DFT results

Crystal  Symmetry  System  Theory  Remark  Result
orthorhombic CuPd4Sr2Ge3  C222  -  PBEsol  -  N(E) within ~0.4 eV of E_F 0.523 states/eV per atom
tetragonal Ni4PdCo2Fe  P-4m2  neutral Fe on the Ni site (FeNi) (next to 4 Co, 4 Ni and 4 Pd), 32 atoms per supercell  PBEsol  -  N(E) within ~0.4 eV of E_F 1.077 states/eV per atom; spin polarisation in the vicinity of the Fermi level -55.14 %; total magnetic moment per cell 37.47 μB; highest spin moment of any atom 2.867 μB
tetragonal Al3Cu3NbTa  P4mm  Li substitutional on Cu (LiCu) (next to 2 Al, 6 Cu, 2 Nb and 2 Ta), 1 of 12 replaced  SG4  -  N(E) within ~0.4 eV of E_F 0.569 states/eV per atom
orthorhombic In3Au5  Cmcm  neutral missing In atom (VIn) (9-fold site), 32 atoms per supercell  vdW-DF-cx  -  N(E) within ~0.4 eV of E_F 0.337 states/eV per atom
Ba2Cu6P3  P-62m  La substituting for Ba, 1 in 6  r2SCAN  -  N(E) within ~0.4 eV of E_F 0.232 states/eV per atom
hexagonal Ni3PdCaB  P6/mmm  Ga substitutional on B (GaB), 1 of 6 replaced  r²SCAN+rVV10+SOC  -  N(E) within ~0.4 eV of E_F 0.563 states/eV per atom
D022 HfGa3  I4/mmm  -  TM  -  N(E) within ~0.4 eV of E_F 0.272 states/eV per atom
IrNi2  I4/mmm  Cu substituting for Ni, 1 in 18  optPBE-vdW  -  N(E) within ~0.4 eV of E_F 1.744 states/eV per atom
trigonal Pd2SbTe3  P-3  Sn substitutional on Sb (SnSb), 1 of 6 replaced  PBEsol  -  N(E) within ~0.4 eV of E_F 0.455 states/eV per atom
tetragonal CuNb4Si  P4/mcc  -  HSE06  -  N(E) within ~0.4 eV of E_F 0.661 states/eV per atom
rhombohedral Co15CrTa8  R-3m  -  HSE06  -  N(E) within ~0.4 eV of E_F 0.510 states/eV per atom; spin polarisation in the vicinity of the Fermi level 34.22 %
monoclinic IST  C2/m  Se substitutional on Te (SeTe), 1 of 10 replaced  r2SCAN  -  N(E) within ~0.4 eV of E_F 0.279 states/eV per atom
tetragonal W3Si4  I4/mmm  Zn substitutional on Si (ZnSi) (10-fold site), x_Zn = 5%  rev-vdW-DF2  -  N(E) within ~0.4 eV of E_F 0.259 states/eV per atom
tetragonal NbSiSe  P4/nmm  Ga substitutional on Si (GaSi), 1 of 8 replaced  rev-vdW-DF2  -  N(E) within ~0.4 eV of E_F 0.426 states/eV per atom
monoclinic Al3Ag2Co3  C2  -  r²SCAN+rVV10  -  N(E) within ~0.4 eV of E_F 0.437 states/eV per atom; spin polarisation in the vicinity of the Fermi level -30.34 %; highest spin moment of any atom 1.556 μB
tetragonal Al6CoRh3Ru2  I4/mmm  neutral missing Rh atom (VRh) (14-fold site), 24 atoms per supercell  PBEsol  -  N(E) within ~0.4 eV of E_F 0.270 states/eV per atom
monoclinic AlAg2Te3  Cc  -  r2SCAN  -  N(E) within ~0.4 eV of E_F 0.451 states/eV per atom
cubic SnAuAg  F-43m  -  MS-B86bl  -  N(E) within ~0.4 eV of E_F 0.378 states/eV per atom
tetragonal VNb2O6  P42/mnm  -  HSE06  not the ground state  N(E) within ~0.4 eV of E_F 0.061 states/eV per atom; spin polarisation in the vicinity of the Fermi level 89.78 %; highest spin moment of any atom 2.169 μB
hexagonal GaIrFe  P-62m  -  HSE06  -  N(E) within ~0.4 eV of E_F 0.268 states/eV per atom; spin polarisation in the vicinity of the Fermi level -8.50 %; highest spin moment of any atom 3.502 μB
trigonal Ti6Ge2Si  P31m  neutral missing Ge atom (VGe), 54 atoms per supercell  PBEsol  -  N(E) within ~0.4 eV of E_F 0.800 states/eV per atom
trigonal Ge3Si7C2  P3m1  -  PBEsol  -  N(E) within ~0.4 eV of E_F 0.113 states/eV per atom
Sn5Ge7  Cm  Tl substituting for Sn (site 2 of 5), 1 in 10  SCAN+rVV10  -  N(E) within ~0.4 eV of E_F 0.149 states/eV per atom
hexagonal Al5Rh2  P63/mmc  -  BLYP  -  N(E) within ~0.4 eV of E_F 0.177 states/eV per atom